Simulation summary

When the point defect V<sub>Se</sub><sup>×</sup> in MnNiSe<sub>2</sub>O<sub>8</sub> (space group P-3m1) (36-atom supercell) is calculated with DFT (PBEsol) (remark: not the ground state; doubtful), the total spin magnetic moment of the cell is 15 Bohr magnetons. We ran HSEsol on the point defect Cl<sub>Se</sub> (next to 3 Cr and 1 Cu) in CuInCr<sub>4</sub>Se<sub>8</sub> (space group I-4m2) (substituted fraction x = 1/16) and found that its total spin magnetic moment of the cell is 24.88 Bohr magnetons and its largest local magnetic moment (spin contribution) is 3.317 Bohr magnetons. When a neutral K interstitial in CsKO (space group C2/m) (36-atom cell) is calculated with DFT-LDA (remark: doubtful), the total spin magnetic moment of the cell is 0.001 Bohr magnetons and the largest local magnetic moment (spin contribution) is 0.000 Bohr magnetons. When Cu substituting for Ge in Fe3Ge (space group Pm-3m) (1 in 8) is calculated with DFT (PBEsol) (remark: doubtful), the total spin magnetic moment of the cell is 52.32 Bohr magnetons. We ran DFT (PBEsol) on the point defect V<sub>Ge</sub><sup>×</sup> (site 1 of 4) in ScMn<sub>6</sub>GaGe<sub>5</sub> (space group P-6m2) (39-atom supercell) (remark: doubtful) and found that its total spin magnetic moment of the cell is 30.86 Bohr magnetons. We ran DFT (PBEsol) on the point defect Cu<sub>Co</sub> in ScCo<sub>4</sub>Al (space group F-43m) (substituted fraction x = 1/16) (remark: doubtful) and found that its total spin magnetic moment of the cell is 11.58 Bohr magnetons. We ran MS0 on the point defect Re<sub>Cd</sub> in stannite-type Cu<sub>2</sub>CdSiTe<sub>4</sub> (substituted fraction x = 1/4) (remark: doubtful: the moment doesn't fit the electron count, so bands are partly filled on this k-mesh) and found that its total spin magnetic moment of the cell is 1.815 Bohr magnetons and its largest local magnetic moment (spin contribution) is 1.110 Bohr magnetons. When the point defect V<sub>P</sub><sup>×</sup> in ZrP<sub>2</sub>O<sub>6</sub>F<sub>2</sub> (space group P-3) (33-atom supercell) is calculated with HSE06+D3(BJ) (remark: doubtful), the total spin magnetic moment of the cell is 5 Bohr magnetons. We ran WC on the point defect V<sub>Cr</sub><sup>×</sup> (site 2 of 2) in CaCr<sub>2</sub>HfO<sub>6</sub> (space group R3) (40-atom supercell) and found that its total spin magnetic moment of the cell is 0.000 Bohr magnetons and its largest local magnetic moment (spin contribution) is 2.636 Bohr magnetons. We ran DFT (r2SCAN) on the point defect Mn<sub>Fe</sub> in FePO<sub>4</sub> (space group C222<sub>1</sub>) (substituted fraction x = 1/4) (remark: not the ground state) and found that its total spin magnetic moment of the cell is 19 Bohr magnetons and its largest local magnetic moment (spin contribution) is 3.932 Bohr magnetons. We ran DFT-LDA on the point defect Bi<sub>W</sub> in scheelite-type BaWO<sub>4</sub> (substituted fraction x = 1/4) and found that its total spin magnetic moment of the cell is 1 Bohr magnetons and its largest local magnetic moment (spin contribution) is 0.182 Bohr magnetons. We ran optB86b-vdW on the point defect Re<sub>Pb</sub> in rocksalt PbTe (space group Fm-3m) (12.5% Re-doped) (remark: doubtful: the moment doesn't fit the electron count, so bands are partly filled on this k-mesh) and found that its total spin magnetic moment of the cell is 0.821 Bohr magnetons and its largest local magnetic moment (spin contribution) is 0.594 Bohr magnetons.